* bulk diffusion of Bi in fcc Ir: r2SCAN (remark: this method missed its lab check) energy of the substitutional Bi above the most stable state of Bi there 0.00 eV, energy of the pair of substitutional Bi and a vacancy on Ir sites above the most stable state of Bi there 0.76 eV